Simulation summary

BaCuPS4 in I-4 | PET-OMat-S (machine-learned potential) | volume 26.9 Å³/atom
MgNi2P2 in I4/mmm | PBEsol | volume 13.0 Å³/atom
Ca3Y3AsP2S3 in Cm | PBEsol | volume 22.8 Å³/atom
Ba2Cu2HfS5 in C2/m | PBEsol | volume 21.2 Å³/atom
Hf3ZrCl8 in Cm | r2SCAN+D3(BJ) | volume 21.1 Å³/atom
MgCd4Se5 in I-4 | PET-OMat-S (machine-learned potential) | volume 29.3 Å³/atom
TiZr2TaSe8 in P2/m | r2SCAN+D3(BJ)+SOC | volume 23.7 Å³/atom
Zn2SnGeN4 in Pc | PET-OMat-S+D3(BJ) (machine-learned potential) | volume 12.5 Å³/atom